Crystal, Space group, Functional, Result
AmO2(H2AsO4)2·H2O, C2/c, r2SCAN+rVV10, mean Bader basin volume (Am) 13.8 Å³; mean Bader basin volume (H) 1.6 Å³; mean Bader basin volume (As) 7.6 Å³; mean Bader basin volume (O) 15.2 Å³
YRhCu, Cmcm, r2SCAN meta-GGA, mean Bader basin volume (Y) 15.1 Å³; mean Bader basin volume (Rh) 22.7 Å³; mean Bader basin volume (Cu) 15.6 Å³
GeAs₂Se₄, R3̄m, r2SCAN+rVV10, mean Bader basin volume (Ge) 17.0 Å³; mean Bader basin volume (As) 17.8 Å³; mean Bader basin volume (Se) 26.5 Å³
SrAuScS3, Pnma, r2SCAN meta-GGA, mean Bader basin volume (Sr) 18.4 Å³; mean Bader basin volume (Au) 20.6 Å³; mean Bader basin volume (Sc) 10.2 Å³; mean Bader basin volume (S) 27.0 Å³